DFT results

We ran HSE12 on the (11-20) surface of Zr3NbC2N2 (R-3m) (6.4 Å film) (remark: doubtful: it includes the strain energy of another functional's geometry) and found that its surface formation energy is 3.25 J/m2.

When the (10-10) hexagonal Ca2VIr3 surface (P63/mmc, no. 194) (14.2 Å thin film) is calculated with r²SCAN, the surface formation energy is 1.60 J/m2.